Formula; System; Method; Result
gaseous [ZnF2]2; name: zinc difluoride dimer; ωB97X-D3(BJ); "interatomic distance d(Zn-Zn) 2.934 Å; shortest zinc–fluorine distance 1.759 Å"
gaseous [(ZnF2)2]⁺; doublet, rearranged, cation of: zinc difluoride dimer; ωB97X-D3(BJ); "interatomic distance d(Zn-Zn) 3.723 Å; shortest zinc–fluorine distance 1.714 Å"
gaseous [(ZnBr2)2]⁻; doublet, rearranged, anion of: zinc dibromide dimer; ωB97X-D3(BJ); "interatomic distance d(Zn-Zn) 2.833 Å; shortest zinc–bromine distance 2.322 Å"
gaseous [(ZnF2)2]⁻; doublet, rearranged, anion of: zinc difluoride dimer; ωB97X-D3(BJ); "interatomic distance d(Zn-Zn) 2.623 Å; shortest zinc–fluorine distance 1.823 Å"